Simulation summary

Q: What does r2SCAN+rVV10 give for a freestanding Hf0.5Zr0.5O2 membrane with (010) faces and 7 cation layers, derived from the polar oIII polymorph (Pca2_1) (polar axis c, Hf and Zr in alternate planes, bare) (remark: not checked against measurements)?
A: The cation layer 7 effective coordination number (layers numbered from the higher-vacuum-level side) is 5.4.

Task: estimate the r2SCAN+rVV10 result for a freestanding ZrO2 membrane with (101) faces and 8 cation layers, derived from the polar oIII polymorph (Pca2_1) (polar axis c, with 3 × (O replaced by NH) on each face per 37 Å² cell, faces named by its polarization as cut) (remark: not checked against measurements; the film left that phase as it relaxed, and what it became depends on the search).
Answer: effective coordination number (ECN) in cation layer 7, counting from the positively polarised face 6.1 and effective coordination number (ECN) in cation layer 8, counting from the positively polarised face 5.4